compound; space group; method; result; experiment
Ac2InTe; Cmcm; r2SCAN+rVV10; "theoretical density 7.86 g/cm3; atomization energy per atom 4.41 eV atom⁻¹"; -
NpI3; #63; r2SCAN+rVV10; "theoretical density 6.79 g/cm3; E_hull (compound itself excluded from the hull) -285 meV per atom; atomization energy per atom 3.74 eV atom⁻¹"; density 6.82 g/cm³ (orthorhombic)
Sm2Au2Hg; P4/mbm; r2SCAN+rVV10; "theoretical density 12.49 g/cm3; E_hull (compound itself excluded from the hull) 1 meV per atom; electronic DOS g(EF) 0.75 per eV per atom"; -
ZrCl3; C2/m; r2SCAN+rVV10; "theoretical density 3.23 g/cm3; E_hull (compound itself excluded from the hull) 4 meV per atom; atomization energy per atom 4.59 eV atom⁻¹"; ZrCl3 (hexagonal): density 3 g/cm³